DFT results

Crystal	Space group	Theory	Density of states within about 0.4 eV of the Fermi level [states/eV per atom]
TaNbC2	P-3m1	PBEsol	0.220